Si dangling bond (backed by two O and one Si) with added SH near the interface of SiO2 on Si0.75Ge0.25(110) strained to Si, z = 1.4 Å into amorphous SiO₂, with z = 0 at interface 1
functional: r2SCAN meta-GGA
remark: one site in one model; shallow levels aren't counted; a lower structure may be missing; its depth differs with its charge
charge state stable throughout the band gap of Si₀.₇₅Ge₀.₂₅: 0.00 e

Sb on Si's site near the interface of pseudomorphic Si0.75Ge0.25 on Si(001), distance from interface 1 into Si₀.₇₅Ge₀.₂₅ = 2.1 Å, 4 bonds to Si
functional: HSE06 hybrid DFT
remark: one site in one model; shallow levels aren't counted
charge state stable throughout the band gap of Si₀.₇₅Ge₀.₂₅: 1 e